Computed values

Task: estimate the HISS result for an N vacancy near the interface of Si3N4 on the polar faces of Al0.25Ga0.75N (5.3 Å into the amorphous Si3N4 from interface 2, the N face, (000-1), of Al0.25Ga0.75N against Si3N4, at a site bonded to 3 Si) (remark: one site in one model; shallow levels aren't counted; includes a wider rearrangement of the stack).
Answer: stable charge with the Fermi level at the VBM of Al0.25Ga0.75N 3 e and stable charge with the Fermi level at the CBM of Al0.25Ga0.75N -1 e

Q: What does TASK give for a threefold-coordinated Ga atom with one dangling bond and three N neighbours, near the interface between Al2O3 and Al0.25Ga0.75N(0001) (0.8 Å into the Al0.25Ga0.75N from interface 1, the Ga face, (0001), of Al0.25Ga0.75N against Al2O3) (remark: one site in one model; shallow levels aren't counted)?
A: The stable charge with the Fermi level at the VBM of Al0.25Ga0.75N is 1 e and the stable charge with the Fermi level at the CBM of Al0.25Ga0.75N is -1 e.